DFT results

## the reaction Si2H6* → SiH3SiH2* + H* on Si-terminated PtSi(011) (axes b < a < c) precovered with 3.8 CH3 per nm², 1.58 nm² cell
rev-vdW-DF2 results
remark: this method missed its lab check on clean surfaces' barriers; any barrier to entering the layer is left out
energy of the transition state relative to the gas-phase reactant: -0.14 eV

## tetragonal WSi₂ [I4/mmm, tetragonal], Pᵢ center, at 1 bar P2, assuming no compound formation
PBEsol on rescaled r²SCAN geometries results
remark: not checked against measurements
log10 of the solubility in P atoms per host atom (100 °C): -75.6
log10 of the solubility in P atoms per host atom (400 °C): -44.0
log10 of the solubility in P atoms per host atom (800 °C): -29.2

## H adsorbed on clean GaAs(110), coverage 5.9 nm⁻², reaction 1/2 H2(g) → H(surface), surface area of 1.35 nm² per cell
r²SCAN+rVV10 results
remark: this method missed its lab check on metals
mean reaction energy (from zero up to this coverage): -0.15 eV
mean reaction energy (from 4.4 per nm² up to this coverage): -0.12 eV

## amorphous SiO2 with 4.1 F per nm², etch step (*O)SiF3 + COF2(g) → *OCOF + SiF4(g) (COF2 breaking the last Si-O back bond; once the site has reacted with 2 HF), at the Si that starts bonded to F at 1.56, F at 1.57, F at 1.57 and O at 1.60 Å, whose 1.60 Å bond breaks, 1.45 nm² cell
r²SCAN+rVV10 results
remark: one patch of a glass that a learned potential made; one site of one small amorphous model; the surface is metastable, as it has a lower form
change in the cell's outward dipole (at the transition state, from the surface before the step): 0.01 e Å
change in the cell's outward dipole (after the step, with any gaseous product gone, from the surface before the step): -0.14 e Å

## dimer-reconstructed (100) face of Si₀.₅Ge₀.₅ with OH bound to each dimer's silicon atom and H to its germanium partner, alternating sides along the row, etch step (*Ge)2(*GeH)Si(OH) + HF(g) → (*Ge)2SiF(OH) + *GeH2 (HF breaking the Si-Ge dimer bond), cleavage of the 2.46 Å bond of the Si initially coordinated by O at 1.66 Å and Ge at 2.39, 2.39 and 2.46 Å, cell area 1.22 nm²
HSE06-D3(BJ)//r²SCAN+rVV10 results
remark: not checked against measurements; one random arrangement of the alloy
adsorption energy before reaction (negative if bound): -0.60 eV
reaction energy (from the separated reactants to the product): -1.28 eV

## a-Al₂O₃ surface, OH coverage 7.2 nm⁻², reaction O-H* + SiH3(NiPr2) → O-SiH3* + HNiPr2 (first ligand exchange), A = 1.11 nm² per surface cell
ωB97M-V//r²SCAN+rVV10 results
remark: not checked against measurements; one patch of a glass that a learned potential made
adsorption energy before reaction (negative if bound): -0.96 eV
reaction energy (from the separated reactants to the separated products): -0.76 eV
reaction energy (from the separated reactants to the separated products, at the best site found): -1.02 eV
reaction energy (from the separated reactants to the adsorbed products, before desorption): -1.23 eV
desorption energy of the gaseous product: 0.47 eV

## cubic NiSi₂ [Fm3̄m, cubic], random substitution of nickel by tungsten, defect-to-lattice-site ratio 5.8:100, corresponding to 17% of the nickel positions
GGA-PBEsol results
density of states at the Fermi level: 0.24 states/(eV atom)

## a-In-Zn-O (cation ratio In:Zn = 1:3), O atom (bonded to 3 In and 1 Zn; 3.23 Å from the defect) at an O vacancy holding one H (charge +1; as H on metal; the missing O was bonded to 1 In and 3 Zn; nearest metals Zn at 1.8 Å, Zn at 2.0 Å, In at 2.4 Å, Zn at 2.5 Å and Zn at 3.0 Å)
r2SCAN meta-GGA results
remark: not checked against measurements; a learned potential made the glass; without the cell's charged background, about 0.2 eV higher per unit of positive charge; with the core hole its sign may differ
initial-state O 1s binding-energy shift (relative to its element's mean in the defect-free film): 0.28 eV
initial-state O 1s binding-energy shift (relative to the same atom without the defect): 0.13 eV